r2SCAN meta-GGA gives K2Cr3O10 [P21/c] a me* (DOS) of 15 m0, an effective density of states for electrons at room temperature of 1.5e+21 per cm³, an energy separation between the two lowest conduction bands of 0.00 eV, an effective mass of holes of 44 m0, a valence-band density-of-states effective mass of 22 m0 and a Nv at room temperature of 2.5e+21 per cm³. r2SCAN meta-GGA gives ordered PtSe0.5S0.5 [P-4m2] a me* (DOS) of 0.83 m0, an effective density of states for electrons at room temperature of 1.9e+19 per cm³, an energy separation between the two lowest conduction bands of 1.38 eV, an effective mass of holes of 0.88 m0, a valence-band density-of-states effective mass of 4.3 m0 and a Nv at room temperature of 2.2e+20 per cm³. r2SCAN meta-GGA predicts that PbMnPtO6 [P-31c] has a me* (DOS) of 0.63 m0, an effective density of states for electrons at room temperature of 1.3e+19 per cm³, a separation between the lowest conduction band and the next one of the same spin of 0.73 eV, an effective mass of holes of 4.2 m0, a valence-band density-of-states effective mass of 7.6 m0 and a Nv at room temperature of 5.3e+20 per cm³. r2SCAN+U predicts that Ti13O22 [P-1] has a me* (DOS) of 12 m0, an effective density of states for electrons at room temperature of 1e+21 per cm³, a separation between the lowest conduction band and the next one of the same spin of 0.00 eV, an effective mass of holes of 49 m0, a valence-band density-of-states effective mass of 13 m0 and a Nv at room temperature of 1.2e+21 per cm³. r2SCAN+U gives La4Co3RuO12 [P-1] a me* (DOS) of 6.6 m0, an effective density of states for electrons at room temperature of 4.2e+20 per cm³, a separation between the lowest conduction band and the next one of the same spin of 0.01 eV, an energy offset to the CBM of the other spin channel of 1.23 eV, an effective mass of holes of 1.6 m0 and a valence-band density-of-states effective mass of 1.7 m0. r2SCAN+rVV10 predicts that C6H5IO [P21/c] has a me* (DOS) of 1.4 m0, an effective density of states for electrons at room temperature of 4.3e+19 per cm³, an energy separation between the two lowest conduction bands of 0.13 eV, an effective mass of holes of 1.9 m0, a valence-band density-of-states effective mass of 4.1 m0 and a Nv at room temperature of 2.1e+20 per cm³. r2SCAN+rVV10 gives C6PF15 [R-3] a me* (DOS) of 26 m0, an effective density of states for electrons at room temperature of 3.3e+21 per cm³, an energy separation between the two lowest conduction bands of 0.00 eV, a valence-band density-of-states effective mass of 22 m0, a Nv at room temperature of 2.6e+21 per cm³ and a VB1–VB2 splitting of 0.67 eV. r2SCAN+rVV10 gives C20H24N4O6 [P-1] a me* (DOS) of 11 m0, an effective density of states for electrons at room temperature of 8.6e+20 per cm³, an energy separation between the two lowest conduction bands of 0.56 eV, an effective mass of holes of 13 m0, a valence-band density-of-states effective mass of 12 m0 and a Nv at room temperature of 1.1e+21 per cm³. r2SCAN meta-GGA predicts that Na2Mg2O3 [P21/c] has a me* (DOS) of 0.39 m0, an effective density of states for electrons at room temperature of 6e+18 per cm³, an energy separation between the two lowest conduction bands of 3.67 eV, an effective mass of holes of 3.8 m0, a valence-band density-of-states effective mass of 10 m0 and a Nv at room temperature of 8.2e+20 per cm³. r2SCAN+rVV10 predicts that YAlSe3 [Pm] has a me* (DOS) of 0.64 m0, an effective density of states for electrons at room temperature of 1.3e+19 per cm³, an energy separation between the two lowest conduction bands of 0.53 eV, an effective mass of holes of 0.75 m0, a valence-band density-of-states effective mass of 1.7 m0 and a Nv at room temperature of 5.5e+19 per cm³. r2SCAN meta-GGA gives KMg(SO4)2 [P-1] a me* (DOS) of 2.2 m0, an effective density of states for electrons at room temperature of 8e+19 per cm³, an effective mass of holes of 3.2 m0, a valence-band density-of-states effective mass of 6.8 m0, a Nv at room temperature of 4.4e+20 per cm³ and an energy separation to the next valence band of the same spin of 0.02 eV. r2SCAN meta-GGA gives KGaPH [P3m1] a me* (DOS) of 0.21 m0, an effective density of states for electrons at room temperature of 2.4e+18 per cm³, an energy separation between the two lowest conduction bands of 1.69 eV, an effective mass of holes of 0.67 m0, a valence-band density-of-states effective mass of 2.5 m0 and a Nv at room temperature of 1e+20 per cm³. r2SCAN+U predicts that Rb3MoF7 [Cm] has a me* (DOS) of 11 m0, an effective density of states for electrons at room temperature of 9.3e+20 per cm³, a separation between the lowest conduction band and the next one of the same spin of 0.04 eV, an energy offset to the CBM of the other spin channel of 0.38 eV, a valence-band density-of-states effective mass of 27 m0 and a Nv at room temperature of 3.4e+21 per cm³. r2SCAN meta-GGA predicts that SrWO4 [P21/c] has a me* (DOS) of 2.2 m0, an effective density of states for electrons at room temperature of 8e+19 per cm³, an energy separation between the two lowest conduction bands of 0.04 eV, an effective mass of holes of 11 m0, a valence-band density-of-states effective mass of 11 m0 and a Nv at room temperature of 9.3e+20 per cm³. r2SCAN+U+rVV10 predicts that K3Mn2Cl7 [I4/mmm] has a me* (DOS) of 8.9 m0, an effective density of states for electrons at room temperature of 6.6e+20 per cm³, a separation between the lowest conduction band and the next one of the same spin of 0.00 eV, an effective mass of holes of 6.0 m0, a valence-band density-of-states effective mass of 7.0 m0 and a Nv at room temperature of 4.7e+20 per cm³. r2SCAN meta-GGA gives Mg2ZrSnO6 [R3] a me* (DOS) of 0.55 m0, an effective density of states for electrons at room temperature of 1e+19 per cm³, an energy separation between the two lowest conduction bands of 1.05 eV, an effective mass of holes of 5.3 m0, a valence-band density-of-states effective mass of 17 m0 and a Nv at room temperature of 1.8e+21 per cm³. r2SCAN meta-GGA predicts that Li4MgN3H3 [Imm2] has a me* (DOS) of 0.46 m0, an effective density of states for electrons at room temperature of 7.9e+18 per cm³, an energy separation between the two lowest conduction bands of 1.56 eV, an effective mass of holes of 1.0 m0, a valence-band density-of-states effective mass of 1.7 m0 and a Nv at room temperature of 5.5e+19 per cm³. r2SCAN meta-GGA gives K3TbDy2O6 [C2/m] a me* (DOS) of 1.5 m0, an effective density of states for electrons at room temperature of 4.6e+19 per cm³, an energy separation between the two lowest conduction bands of 0.75 eV, an effective mass of holes of 2.1 m0, a valence-band density-of-states effective mass of 4.1 m0 and a Nv at room temperature of 2.1e+20 per cm³. r2SCAN+rVV10 predicts that CsSbSiS4 [P21/m] has a me* (DOS) of 0.90 m0, an effective density of states for electrons at room temperature of 2.1e+19 per cm³, an energy separation between the two lowest conduction bands of 0.43 eV, an effective mass of holes of 2.2 m0, a valence-band density-of-states effective mass of 3.4 m0 and a Nv at room temperature of 1.5e+20 per cm³. r2SCAN+rVV10 predicts that C9H24CoNP2S [P-1] has a me* (DOS) of 2.9 m0, an effective density of states for electrons at room temperature of 1.2e+20 per cm³, an energy separation between the two lowest conduction bands of 0.07 eV, a valence-band density-of-states effective mass of 16 m0, a Nv at room temperature of 1.6e+21 per cm³ and a VB1–VB2 splitting of 0.11 eV. r2SCAN+rVV10 gives BaPdH2Cl8 [P-1] a me* (DOS) of 10 m0, an effective density of states for electrons at room temperature of 8.3e+20 per cm³, an energy separation between the two lowest conduction bands of 0.14 eV, an effective mass of holes of 7.2 m0, a valence-band density-of-states effective mass of 8.4 m0 and a Nv at room temperature of 6.1e+20 per cm³. r2SCAN meta-GGA predicts that CaZnTi2O6 [C2/c] has a me* (DOS) of 9.3 m0, an effective density of states for electrons at room temperature of 7.1e+20 per cm³, an energy separation between the two lowest conduction bands of 0.25 eV, an effective mass of holes of 3.4 m0, a valence-band density-of-states effective mass of 4.3 m0 and a Nv at room temperature of 2.2e+20 per cm³. r2SCAN meta-GGA gives Ba5V2O4S8 [Cmce] a me* (DOS) of 3.9 m0, an effective density of states for electrons at room temperature of 2e+20 per cm³, an energy separation between the two lowest conduction bands of 0.00 eV, an effective mass of holes of 2.7 m0, a valence-band density-of-states effective mass of 7.8 m0 and a Nv at room temperature of 5.5e+20 per cm³. r2SCAN+rVV10 gives C8H6Br4 [P21/c] a me* (DOS) of 9.3 m0, an effective density of states for electrons at room temperature of 7.1e+20 per cm³, an energy separation between the two lowest conduction bands of 0.00 eV, an effective mass of holes of 2.8 m0, a valence-band density-of-states effective mass of 5.7 m0 and a Nv at room temperature of 3.4e+20 per cm³. r2SCAN+rVV10 gives LiBaSbS3 [Pbam] a me* (DOS) of 0.80 m0, an effective density of states for electrons at room temperature of 1.8e+19 per cm³, an energy separation between the two lowest conduction bands of 0.00 eV, an effective mass of holes of 1.8 m0, a valence-band density-of-states effective mass of 2.2 m0 and a Nv at room temperature of 8e+19 per cm³. r2SCAN meta-GGA gives AgRuF5 [C2/c] a me* (DOS) of 25 m0, an effective density of states for electrons at room temperature of 3.1e+21 per cm³, a separation between the lowest conduction band and the next one of the same spin of 0.26 eV, an effective mass of holes of 9.4 m0, a valence-band density-of-states effective mass of 16 m0 and a Nv at room temperature of 1.7e+21 per cm³. r2SCAN meta-GGA gives SrHf(AsO4)2 [C2/m] a me* (DOS) of 1.5 m0, an effective density of states for electrons at room temperature of 4.8e+19 per cm³, an energy separation between the two lowest conduction bands of 0.80 eV, an effective mass of holes of 4.8 m0, a valence-band density-of-states effective mass of 7.4 m0 and a Nv at room temperature of 5.1e+20 per cm³. r2SCAN+rVV10 gives C16H20O2P2 [P21/c] a me* (DOS) of 9.2 m0, an effective density of states for electrons at room temperature of 7e+20 per cm³, an energy separation between the two lowest conduction bands of 0.00 eV, an effective mass of holes of 5.4 m0, a valence-band density-of-states effective mass of 6.2 m0 and a Nv at room temperature of 3.9e+20 per cm³. r2SCAN+rVV10 predicts that EuBi3O4Cl4 [Pmm2] has a me* (DOS) of 4.3 m0, an effective density of states for electrons at room temperature of 2.3e+20 per cm³, a separation between the lowest conduction band and the next one of the same spin of 2.91 eV, an energy offset to the CBM of the other spin channel of 2.99 eV, an effective mass of holes of 1.7 m0 and a valence-band density-of-states effective mass of 3.1 m0. r2SCAN meta-GGA predicts that MgMnMo2N4 [P2/c] has a me* (DOS) of 5.5 m0, an effective density of states for electrons at room temperature of 3.3e+20 per cm³, a separation between the lowest conduction band and the next one of the same spin of 0.00 eV, an effective mass of holes of 1.3 m0, a valence-band density-of-states effective mass of 1.3 m0 and a Nv at room temperature of 3.9e+19 per cm³. r2SCAN+rVV10 gives TcBr4 [P2/c] a me* (DOS) of 4.1 m0, an effective density of states for electrons at room temperature of 2.1e+20 per cm³, a separation between the lowest conduction band and the next one of the same spin of 0.00 eV, an effective mass of holes of 4.2 m0, a valence-band density-of-states effective mass of 6.9 m0 and a Nv at room temperature of 4.6e+20 per cm³. r2SCAN+U gives FeSeO4·H2O [C2/c] a me* (DOS) of 0.55 m0, an effective density of states for electrons at room temperature of 1e+19 per cm³, a separation between the lowest conduction band and the next one of the same spin of 1.03 eV, a valence-band density-of-states effective mass of 35 m0, a Nv at room temperature of 5.2e+21 per cm³ and an energy separation to the next valence band of the same spin of 0.00 eV.